First-principles data

LAK predicts that HfZr$_2$O$_6$ (#164) has a calculated E$_g$ of 4.06 eV. PBE0 predicts that Pb4SrTe5 (R-3m) (+1.6% biaxial strain in the (0001) plane) has a calculated E$_g$ of 2.10 eV. WC gives Mg$_4$CuPdGe$_2$ (#187) (-1% strain applied along the [1-100] axis) a calculated E$_g$ of 0.00 eV. HISS predicts that PuSi3 (P4/mmm) has a calculated E$_g$ of 0.00 eV. r²SCAN predicts that YNiCu (#51) has a calculated E$_g$ of 0.00 eV. BEEF-vdW predicts that RuCu$_2$Al$_3$ (#164) has a calculated E$_g$ of 0.00 eV. LDA gives Sc3Rh2Pt (P4/mmm) (-2% biaxial strain in the (001) plane) a calculated E$_g$ of 0.00 eV. PBE0 gives Sr3HfTiO7 (I4mm) (+2.25% biaxial strain in the (110) plane, other dimensions held) a calculated E$_g$ of 3.93 eV. r²SCAN+D3(BJ) gives Hg$_2$ZnSeTe$_2$ (#156) (under an applied pressure of 4 GPa) a calculated E$_g$ of 0.00 eV. LDA predicts that Na$_2$HI (#123) has a calculated E$_g$ of 2.48 eV. AM05 predicts that SrBF$_5$ (#31) has a calculated E$_g$ of 7.78 eV. HSE predicts that Ba$_3$Pd$_2$P$_4$ (#12) has a calculated E$_g$ of 0.00 eV. evGW@r²SCAN gives ordered Cd$_{0.6}$Hg$_{0.4}$Te (#44) a calculated E$_g$ of 0.78 eV. HSE12 predicts that LiAgC$_2$ (#187) has a calculated E$_g$ of 2.76 eV. r²SCAN predicts that Ta4Mo3 (C2/m) (-0.5% biaxial strain in the (001) plane) has a calculated E$_g$ of 0.00 eV. LAK gives Sc3InO (Pm-3m) (+1% uniaxial strain along [111]) a calculated E$_g$ of 0.00 eV. r²SCAN gives FeCo7 (Pmmm) a calculated E$_g$ of 0.00 eV. AM05 gives ZnRhF$_6$ (#148) a calculated E$_g$ of 0.00 eV. HSE12 predicts that In$_4$GaB$_2$P$_7$ (#44) has a calculated E$_g$ of 1.23 eV. HSE gives CsRbHgTe (F-43m) a calculated E$_g$ of 2.54 eV. PBEsol+DMFT gives SrCoGaO6 (P312) (on the lattice of SrIrGaO6) a calculated E$_g$ of 0.00 eV. sX-LDA predicts that inverse perovskite Sr$_3$GeO (#62) has a calculated E$_g$ of 0.44 eV. HSE predicts that Sc2CoGaGe (C2/m) (on the lattice of Sc2CoSiGe) has a calculated E$_g$ of 0.00 eV. In the lab, Si0.5Ge0.5 (alloy, amorphous) shows an optical gap of 1.45 eV (film, hydrogenated a-Si,Ge:H, about 50 at.% Ge, glow discharge, Tauc plot). evGW@r²SCAN predicts that ordered Si$_{0.5}$Ge$_{0.5}$ (#164) has a calculated E$_g$ of 1.09 eV. HSE predicts that BaSbTe$_2$F (#123) has a calculated E$_g$ of 0.00 eV. RS-DDH predicts that SnGeSi4N8 (I-4) has a calculated E$_g$ of 4.47 eV. rVV10 predicts that CClF$_3$ (#36) (under an applied pressure of 4 GPa) has a calculated E$_g$ of 6.30 eV. GGA-PBEsol predicts that In$_4$GaAlN$_3$As$_3$ (#8) (under an applied pressure of 5 GPa) has a calculated E$_g$ of 0.00 eV. DD-RSH-CAM predicts that ordered Mg$_{0.25}$Cd$_{0.25}$Zn$_{0.25}$Hg$_{0.25}$S (#25) has a calculated E$_g$ of 2.58 eV. HSE gives ZrSn$_5$Ga$_2$O$_2$ (#38) a calculated E$_g$ of 0.00 eV. B1WC predicts that PbHfS3 (R3c) (-2.4% biaxial strain in the (0001) plane, other dimensions held) has a calculated E$_g$ of 1.81 eV. r²SCAN predicts that BaRa2In3Si3H3 (R3) has a calculated E$_g$ of 0.83 eV.